Q: What does rev-vdW-DF2 give for Hf2SnGeO8 in Cmmm, No. 65 (-1.5% equibiaxial strain in (010))?
A: The orientationally averaged effective hole mass (harmonic average) is 1.770 m_0.

Q: What does vdW-DF-cx give for Nb2WCN2 in Ima2, No. 46?
A: The calculated bandgap energy is 0.00 eV.

Task: estimate the PBE result for ordered Ga0.5Al0.5P in P-4m2, No. 115 (+1% equibiaxial strain in (001)).
Answer: volume 21.1 Å^3/atom

Q: What does MACE-MPA-0+D3(BJ) (machine-learned potential) give for MoSeTe in P-6m2, No. 187 (ε_[1-100] = +2.25%, uniaxial)?
A: The lowest ω_opt(Γ) (< 0 if imaginary) is 20.12 1/cm.

Task: estimate the LDA result for L12 scandium trialuminide in Pm-3m, No. 221.
Answer: lowest ω_opt(Γ) (< 0 if imaginary) 246.1 1/cm

Task: estimate the PBE result for ordered ReS1.5Te0.5 in P3m1, No. 156.
Answer: net magnetization 0.07 Bohr magnetons per atom

Q: What does PET-OMAD-S (machine-learned potential) give for ZrPtSi in Pnma (+0.75% biaxial strain in the (001) plane)?
A: The E(ε) − E(0) is 1.773 meV/atom and the average in-plane normal stress (+ tensile, − compressive) is 2.328 GPa.

Q: What does PBEsol give for HfZr2NbO8 in P-4m2, No. 115?
A: The formation energy is -3.29 eV per atom.